Computed values

Ba₃ZnO₄ (#62) / HSE06 / computed minimum direct band gap: 4.35 eV